Simulation summary

In2HfI2Cl4 (C2/m) by r2SCAN+rVV10 → m_e* 0.89 m_e
RbBiAuCl6 (C2) by r2SCAN+rVV10 → m_e* 12.00 m_e
CsCoNpS3 (Cmcm) by r2SCAN+rVV10 → m_e* 1.70 m_e
calcium zinc oxysulfide (Cmc21) by r2SCAN → m_e* 0.32 m_e